{"compound": "gaseous CoCp", "system": "name: (cyclopentadienyl)cobalt", "method": "B2GP-PLYP-D3(BJ)//ωB97X-D3(BJ)", "remark": "not checked against measurements; a structure keeps a stray imaginary mode", "adiabatic electron affinity [eV]": 0.78, "anion vertical detachment energy [eV]": 0.79}
{"compound": "gaseous Si(OMe)(OEt)", "system": "name: ethoxo(methoxo)silicon", "method": "B2GP-PLYP-D3(BJ)//ωB97X-D3(BJ)", "remark": "not checked against measurements; more diffuse functions might bind the anion more; the ion is at best metastable", "adiabatic electron affinity [eV]": -0.27, "anion vertical detachment energy [eV]": 0.07}
{"compound": "gaseous Mo(vinyl)F4", "system": "name: tetrafluoro(vinyl)molybdenum", "method": "ωB97M-V//ωB97X-D3(BJ)", "remark": "not checked against measurements", "adiabatic electron affinity [eV]": 2.89}
{"compound": "gaseous VI3", "system": "name: vanadium triiodide", "method": "CCSD(T)//ωB97X-D3(BJ)", "remark": "not checked against measurements", "adiabatic electron affinity [eV]": 3.29}